Calculated properties

Si (space group No. 227), Na interstitial at the 90° Shockley partial dislocation, Burgers vector 1/6⟨112⟩, line along ⟨110⟩, glide plane (111), core structure: glide set, with the double-period reconstruction, one defect per 15.4 Å of line | r²SCAN | distance from Na to its nearest atom (at the core, charge +1) 2.69 Å | Löwdin charge of Na (at the core, charge +1) 0.76 e | distance of its best site from the core's centre (charge +1) 1.9 Å | excess Voronoi volume of its best site in the clean core (charge +1) 3.4 %
OZn (space group No. 186), Na_i at a pure-edge threading dislocation with b = 1/3⟨11-20⟩, Burgers vector 1/3⟨11-20⟩, line along [0001], glide plane (1-100), core structure: 8 ring, one defect per 10.4 Å of line | r²SCAN | distance from Na to its nearest atom (in the bulk, charge +1) 2.15 Å | Löwdin charge of Na (in the bulk, charge +1) 0.68 e